{"formula": "In2Al5P3Sb4", "sg": "R3m", "xc": "HSE06", "remark": "doubtful: it includes the strain energy of another functional's geometry", "formation energy [eV/atom]": -0.32}